Q: What does PET-OMat-S (machine-learned potential) give for Sc2GeSe4 (No. 2)?
A: The isotropic shear modulus μ (Hill approximation) is 24.24 GPa, the Young's modulus (Voigt–Reuss–Hill average) is 61.94 GPa, the highest Γ-point phonon frequency of the simulation cell is 283.8 1/cm, the ΔE vs. C2/m order is 13.93 meV per atom, the ν_VRH is 0.278 and the speed of sound (longitudinal, polycrystalline) is 4.137 km s⁻¹.

Task: estimate the MACE-MPA-0 (machine-learned potential) result for Cs2TiWN4 (I-4).
Answer: isotropic shear modulus μ (Hill approximation) 21.72 GPa, Young's modulus (Voigt–Reuss–Hill average) 58.53 GPa, c11 103.8 GPa, c12 36.46 GPa, c13 52.86 GPa and c33 82.97 GPa

Q: What does r2SCAN meta-GGA give for Rb2TeO2F4 (I4/m)?
A: The isotropic shear modulus μ (Hill approximation) is 5.65 GPa, the Young's modulus (Voigt–Reuss–Hill average) is 14.96 GPa, the c11 is 25.79 GPa, the c12 is 11.50 GPa and the c13 is 9.50 GPa.

Task: estimate the SevenNet-0 (machine-learned potential) result for Al4B2As5Sb (No. 156) (lattice fixed to that of Ga4B2As5Sb).
Answer: isotropic shear modulus μ (Hill approximation) 27.00 GPa, Young's modulus (Voigt–Reuss–Hill average) 71.74 GPa, c11 99.27 GPa, c12 44.82 GPa, c13 49.42 GPa and c33 155.3 GPa

Task: estimate the MACE-MPA-0 (machine-learned potential) result for Zn2BeSe2Te (No. 156).
Answer: isotropic shear modulus μ (Hill approximation) 29.83 GPa, Young's modulus (Voigt–Reuss–Hill average) 76.75 GPa, c11 108.3 GPa, c12 40.03 GPa, c13 31.10 GPa and c33 117.8 GPa

Q: What does GFN1-xTB (tight binding) give for In4GaScN6 (P3)?
A: The isotropic shear modulus μ (Hill approximation) is 26.61 GPa, the Young's modulus (Voigt–Reuss–Hill average) is 71.55 GPa, the c11 is 124.5 GPa, the c12 is 66.45 GPa, the c13 is 42.67 GPa and the c33 is 137.8 GPa.

Task: estimate the DFT (PBEsol) result for Ca3Ag2Sn (P4/mmm) (remark: doubtful).
Answer: isotropic shear modulus μ (Hill approximation) 23.85 GPa, c11 66.58 GPa, c12 30.87 GPa, c33 62.08 GPa, ν_VRH 0.273 and speed of sound (longitudinal, polycrystalline) 3.904 km s⁻¹

Task: estimate the HSE12s result for NiMnS2O8 (No. 164).
Answer: isotropic shear modulus μ (Hill approximation) 44.03 GPa, Young's modulus (Voigt–Reuss–Hill average) 115.5 GPa, c11 207.1 GPa, c12 91.12 GPa, c13 61.86 GPa and c33 122.6 GPa

Task: estimate the PET-OMAD-S (machine-learned potential) result for NiKO6I (No. 149).
Answer: isotropic shear modulus μ (Hill approximation) 28.55 GPa, Young's modulus (Voigt–Reuss–Hill average) 73.09 GPa, c11 167.5 GPa, c12 67.45 GPa, c13 20.28 GPa and c33 51.31 GPa

Task: estimate the PET-OMat-S (machine-learned potential) result for NbTaCr2C4 (R-3m).
Answer: isotropic shear modulus μ (Hill approximation) 144.0 GPa, Young's modulus (Voigt–Reuss–Hill average) 357.9 GPa, c11 424.5 GPa, c12 142.7 GPa, c13 144.2 GPa and c33 380.5 GPa

Task: estimate the DFT (PBEsol) result for Ba2ZnMoO6 (Fm-3m).
Answer: isotropic shear modulus μ (Hill approximation) 63.25 GPa, Young's modulus (Voigt–Reuss–Hill average) 165.2 GPa, c11 198.8 GPa, c12 113.5 GPa and c44 82.37 GPa

Q: What does MACE-MPA-0 (machine-learned potential) give for GaCoSc2 (No. 123)?
A: The isotropic shear modulus μ (Hill approximation) is 47.03 GPa, the Young's modulus (Voigt–Reuss–Hill average) is 119.7 GPa, the c11 is 140.2 GPa, the c12 is 60.29 GPa, the c13 is 67.61 GPa and the c33 is 118.8 GPa.

Q: What does SevenNet-0 (machine-learned potential) give for IrFe5 (No. 38) (remark: doubtful: it relaxed to a cell whose proportions differ from the given one's by over 8%)?
A: The isotropic shear modulus μ (Hill approximation) is 38.79 GPa, the Young's modulus (Voigt–Reuss–Hill average) is 107.7 GPa, the ν_VRH is 0.388, the speed of sound (longitudinal, polycrystalline) is 4.431 km s⁻¹, the transverse sound velocity vt of the polycrystalline aggregate is 1.893 km s⁻¹ and the elastic-constant Debye temperature TD is 277.8 K.

Q: What does r2SCAN meta-GGA give for ordered In0.25Ga0.75N (No. 160) (lattice fixed to that of InAl3N4)?
A: The isotropic shear modulus μ (Hill approximation) is 86.79 GPa, the Young's modulus (Voigt–Reuss–Hill average) is 231.6 GPa, the c11 is 376.2 GPa, the c12 is 164.9 GPa and the c13 is 142.2 GPa.

Q: What does SevenNet-0 (machine-learned potential) give for Zn8S6TeSe (No. 6)?
A: The isotropic shear modulus μ (Hill approximation) is 23.50 GPa, the Young's modulus (Voigt–Reuss–Hill average) is 62.49 GPa, the ν_VRH is 0.330, the speed of sound (longitudinal, polycrystalline) is 4.579 km s⁻¹, the transverse sound velocity vt of the polycrystalline aggregate is 2.308 km s⁻¹ and the elastic-constant Debye temperature TD is 276.3 K.

Task: estimate the SevenNet-l3i5 (machine-learned potential) result for Sc2Co3Fe (P63/mmc).
Answer: isotropic shear modulus μ (Hill approximation) 37.16 GPa, Young's modulus (Voigt–Reuss–Hill average) 100.9 GPa, c11 177.6 GPa, c12 97.34 GPa, c13 82.66 GPa and c33 187.0 GPa